We ran HSE06+D3(BJ)//r2SCAN+rVV10 on a single Ru adatom on Si(100)-(2×1), with one H on each dimer atom (including any reaction with the surface) (remark: the same calculation in r2SCAN+rVV10 missed its lab check; an atom lies within the surface; it reacts with the surface, and a lower structure may well be missing) and found that its binding energy against the free atom (positive if bound) is 4.17 eV. We ran HSE06 (relaxed in HSE06) on H interstitial in amorphous In-Zn-O (In:Zn = 1:5) (remark: a learned potential made the glass; not checked against measurements; leaves out levels buried in the valence band; some of its traps are shallow in r2SCAN, and may ionise in a larger cell) and found that its standard deviation over sites of the filled Kohn-Sham defect level (charge -1, as a hydroxyl beside two trapped electrons) is 0.29 eV. When a Ga atom (bonded to 4 O; 3.67 Å from the defect) at interstitial H (charge -1; as a hydroxyl; nearest metals Ga at 2.3 Å, Ga at 2.5 Å, Ga at 2.6 Å, Ga at 2.9 Å and Ga at 3.2 Å) in a-Ga2O3 is calculated with HSE06 on r2SCAN geometries (remark: such values missed their lab check; a learned potential made the glass; metals trap two of the electrons, and in HSE06 such forms are almost never as stable as charge +1; includes a lasting rearrangement of the glass; the sign means little, as η is near 1), the quadrupole coupling C_Q of ⁷¹Ga is 13.9 MHz. We ran ωB97M-V//ωB97X-D3(BJ) on gaseous SnMe2(OMe)2 (name: dimethoxodimethyltin) and found that its root-mean-square radius of the extra electron's orbital in the relaxed anion is 2.0 Å. We ran RPBE//rev-vdW-DF2 on the reaction Al(CH3)2ClF* + TiF3* → Ti(CH3)F3* + Al(CH3)ClF* on Al-terminated γ-TiAl(110) (remark: this method puts whole depositions too far uphill; may include the slab's own magnetism) and found that its reaction energy (each species adsorbed separately) is -0.35 eV. We ran PBE0-D3(BJ) on gaseous VOF3 and found that its dipole moment is 0.31 D, its HOMO energy is -11.42 eV, its calculated HOMO-LUMO gap is 7.45 eV, its zero-point energy is 29.2 kJ/mol, its standard entropy at 298 K is 308 J/(mol K) and its harmonic wavenumber of the strongest infrared band is 824 cm-1. When an O vacancy near the interface of SiO2 on Si0.75Ge0.25(110) strained to Si (4.7 Å into the amorphous SiO2 from interface 2, at a site bonded to 2 Si, Fermi level at the VBM of Si0.75Ge0.25, against O2 molecules) is calculated with hybrid DFT (HSE06) (remark: one site in one model; not checked against measurements), the formation energy (charge +2) is 7.56 eV, the formation energy (charge +1) is 7.90 eV and the formation energy (charge 0) is 5.07 eV. When Si diffusing by the vacancy mechanism in W2C [P-31m] (W-site substitutional–vacancy pair, vacancy also on the W site) is calculated with PBEsol on r2SCAN geometries (remark: not checked against measurements), the solute-vacancy binding energy (positive if they attract) is 0.90 eV. We ran r2SCAN+rVV10 on TiCl4 adsorbed on a full inhibitor layer of bis(dimethylamino)dimethylsilane (bound by SiMe2(NMe2)2 → SiC6H17N2* + ½ H2; 1.9 per nm²), less one molecule per cell, on clean (0001) facet of Ru (lateral cell area: 1.57 nm²) and found that its shortest distance from the molecule's Cl to the surface's Ru is 2.44 Å, its shortest distance from the molecule's Ti to the surface's Ru is 2.31 Å, its height of the precursor's Ti above the undisturbed layer's top heavy atom is -2.5 Å and its net Bader charge of the adsorbed molecule is -0.82 e. We ran LDA on r2SCAN+rVV10 geometries on a free-standing (10-10) film of 2 cation layers cut from wurtzite (P63mc) ZnO (bare) (remark: not checked against measurements; the film left that phase as it relaxed, and what it became depends on the search) and found that its excess energy per surface area (mean of both faces, relative to the crystal) is 1.029 J/m², its energy relative to the bulk wurtzite (P63mc) phase is 539.5 meV per cation and its magnitude of the difference between its faces' vacuum levels is 0.00 eV. When an O atom (bonded to 4 In; 2.38 Å from the defect) at an O vacancy holding one H (charge +1; as H on metal; the missing O was bonded to 4 In; nearest metals In at 2.1 Å, In at 2.2 Å, In at 2.2 Å, In at 2.4 Å and Zn at 3.5 Å) in amorphous indium-zinc oxide (1:1 In:Zn) is calculated with HSE06 on r2SCAN geometries (remark: such values missed their lab check; a learned potential made the glass; the sign means little, as η is near 1), the quadrupole coupling C_Q of ¹⁷O is 2.23 MHz. When B replacing Ga in ZnInGaO4 [R3m] (orientationally averaged, ordered supercell, defect charge +2, B displaced from the lattice site after relaxation, defect density 1e20 cm^-3, excluding scattering by free carriers) is calculated with HSE06 (partly with r2SCAN force constants) + T-matrix and Boltzmann transport (remark: the same calculation in r2SCAN missed its lab check on dopants that give free carriers; the defect's scattering is probably a little low; the real, disordered material conducts heat much less well; probably a little high, from the phonon mesh), the reduction of the lattice thermal conductivity at 300 K is 37 % and the added thermal resistivity at 300 K is 23 m K/kW. When the dissociation step *IrCl(CO) → *IrCl + *CO on the (110) facet of IrAl terminated by both Al and Ir is calculated with harmonic transition-state theory on r2SCAN+rVV10//rev-vdW-DF2 (remark: the same calculation in rev-vdW-DF2 missed its lab check on barriers), the log10 of the forward rate constant in s⁻¹ (200 °C) is 2.7, the log10 of the forward rate constant in s⁻¹ (300 °C) is 4.4, the log10 of the forward rate constant in s⁻¹ (400 °C) is 5.7 and the log10 of the backward rate constant in s⁻¹ (300 °C, per site at unit coverages) is 3.9. When wurtzite AlN with Gd on 16.7% of the cation sites ((0001) film at -2% biaxial strain, one quasi-random Al40Gd8N48 cell, uniform polarization reversal through the layered hexagonal structure) is calculated with r2SCAN+rVV10 (remark: 4f levels left out), the volume per cation site (at the transition state) is 22.03 Å³, the c/a ratio (at the transition state) is 1.608 and the calculated band gap (at the transition state) is 2.93 eV. When 3C-SiC (F-43m) with B on 1.56% of the C sites (7.6×10²⁰ cm⁻³) (periodic array of neutral dopants, at the undoped r2SCAN lattice, no spin-orbit coupling) is calculated with LAK on r2SCAN geometries (remark: not checked against measurements), the calculated band gap of the undoped host is 2.134 eV. When a Zn atom (bonded to 3 O and 1 H; to 4 O without the defect; 1.69 Å from the defect) at an O vacancy holding two H (charge +2; as one H on metal and a hydroxyl; the missing O was bonded to 1 In and 3 Zn; nearest metals Zn at 1.9 Å, Zn at 2.0 Å, Zn at 2.4 Å, In at 2.6 Å and Ga at 3.1 Å) in a-InGaZnO (In:Ga:Zn = 1:1:4) is calculated with DFT (r2SCAN) (remark: not checked against measurements; a learned potential made the glass; without the cell's charged background, about 0.2 eV higher per unit of positive charge; with the core hole its sign may differ), the initial-state Zn 1s binding-energy shift (relative to its element's mean in the defect-free film) is 1.03 eV and the initial-state Zn 1s binding-energy shift (relative to the same atom without the defect) is 0.95 eV. We ran PBEsol on HSE06 geometries on C replacing Al in corundum (Al2O3) (charge +3, spin 1, about C1 symmetry, nucleus: Al with 6 O at 1.84 to 2.03 Å, 2.0 Å from the atom with the most spin) (remark: the isotropic part lacks core polarization) and found that its isotropic ²⁷Al hyperfine coupling a is -10.2 MHz and its axial ²⁷Al hyperfine coupling b (A∥ = a + 2b) is -0.19 MHz. We ran DFT-PBEsol on ZrGeSb [P4/nmm] (r2SCAN structure) and found that its ballistic conductance per area (across the (001) plane) is 0.215 ×10¹⁵ S/m², its ballistic conductance per area (across the (100) plane) is 0.517 ×10¹⁵ S/m², its ballistic conductance per area (across the (110) plane) is 0.441 ×10¹⁵ S/m², its ballistic conductance per area (across the (101) plane) is 0.478 ×10¹⁵ S/m² and its ballistic conductance per area (across the (111) plane) is 0.433 ×10¹⁵ S/m². We ran HSE06 on r2SCAN+rVV10 geometries on Mn-for-Al substitution at the (10-10) 180° domain wall of wurtzite-structure AlN (zigzag inversion domain wall IDB*, defect charge -1, one defect in every 93 Å² of wall plane, wall held planar throughout its motion) (remark: not checked against measurements) and found that its barrier for the same area of wall without the defect is 3.071 eV. We ran r2SCAN ΔSCF on r2SCAN+rVV10 geometries on a surface Si atom (bonded to 2 O and C, and to O of the adsorbate; 1.8 Å below the adsorbate-free surface's top heavy atom) beside reacted hexafluoroacetylacetone (enol) (turned into C6H5F6O2 (with CH3 from the slab, on Si)) on amorphous SiO2 with 4.1 Si-CH3 per nm² (coverage 0.69 per nm²) (remark: its lab check passed, but had no case like this; one small patch, and a learned potential made the glass; other products may be lower) and found that its core-level Si 2p3/2 binding energy (from the vacuum level of the adsorbate-free surface, calibrated to one measured line) is 107.50 eV, its core-level Si 2p3/2 binding-energy shift (relative to the substrate's own line) is -0.59 eV, its initial-state part of the Si 2p3/2 shift (relative to the substrate's own line) is -0.42 eV and its final-state (screening) part of the Si 2p3/2 shift (relative to the substrate's own line) is -0.17 eV. When the formation of TiCpCl2* + AlCl4* from TiCpCl3* + AlCl3* on the Al-terminated Al3Ti(110) slab is calculated with rev-vdW-DF2 (remark: a lower path, on which other bonds change too, may exist), the Ti-Cl distance in the transition state (breaking bond) is 3.05 Å, the Cl-Al distance in the transition state (forming bond) is 3.19 Å, the magnitude of the transition state's imaginary frequency (rigid slab) is 58 cm-1, the net Bader charge on the adsorbate in the transition state is -2.30 e and the zero-point correction to the forward barrier is 0.00 eV. We ran HSE06+rVV10 on r2SCAN+rVV10 geometries on an isolated Ru atom on suspended defect-free single-layer 2H-WSe2, strained 2% biaxially in tension (remark: the same calculation in r2SCAN+rVV10 missed its lab check) and found that its binding energy (at its deepest site, against the free atom, positive if bound) is 2.04 eV and its energy relative to the free atom (at the transition state for passing through) is -1.44 eV. When Ge (Fd-3m) with Bi on 0.781% of the Ge sites (3.4×10²⁰ cm⁻³) (periodic array of neutral dopants, at the undoped r2SCAN lattice, no spin-orbit coupling, conduction band edge taken at L) is calculated with DFT (r2SCAN) (remark: not checked against measurements), the band velocity relative to the undoped band's (corrected for the array's band folding, at the Fermi surface) is 0.98, the spectral weight kept by the unfolded band (at the Fermi surface) is 96 %, the share of the band on Bi (at the Fermi surface) is 4.2 % and the share of the band on the replaced atom before doping (at the Fermi surface) is 0.8 %. When an O atom (neighbours In at 2.12 Å (which has 5 O), In at 2.15 Å (5 O), In at 2.17 Å (5 O), In at 2.20 Å (5 O)) in a-InGaZnO (In:Ga:Zn = 4:1:1) (melt-quench model no. 1, without defects, 1 eV smearing, energy calibration from the experimental ZnO peak position) is calculated with r2SCAN with a full core hole (remark: not checked against measurements; a learned potential made the glass), the peak cross-section of the O K-edge absorption (1st of 3 peaks) is 1.14 Mb, the peak cross-section of the O K-edge absorption (2nd of 3 peaks) is 0.85 Mb and the peak cross-section of the O K-edge absorption (3rd of 3 peaks) is 0.34 Mb.